DFT results

Within rev-vdW-DF2, the band of the O-H stretch of OH bonded to Si (the higher in wavenumber of 2 such; one mode per cell) at the reacting site before the step La-O-H* + HfCl4 → La-O-HfCl3* + HCl (earlier: LaCp3 binds at O-H and loses Cp as CpH, then H2O replaces the grafted group's Cp with OH, releasing CpH (twice)) on Q³ α-cristobalite SiO2(101) surface (4.9 SiOH nm⁻²) (1.6 nm² cell) (remark: such values missed their lab check in r2SCAN+rVV10; other bonds also changed, which the equation doesn't show) is found to have a harmonic wavenumber of 3708 cm-1.